Computed values

Ge on Al's site next to Li on Al's site in wurtzite AlN (P63mc) (charge +1, spin 1, about C1 symmetry, nucleus: Li with 4 N at 1.90 to 2.30 Å, part of the defect, 2.17 Å from the atom with the most spin) was studied in DD-PBE0 on HSE06 geometries (remark: the ground state is unsure), where its isotropic HFCC of ⁷Li equals -2.48 MHz, its dipolar HFCC A_dip of ⁷Li (A∥ = A_iso + 2A_dip) equals -1.63 MHz, its C_Q(⁷Li) equals 0.39 MHz and its spin density integrated over the atom's Voronoi cell equals 0.072 electrons.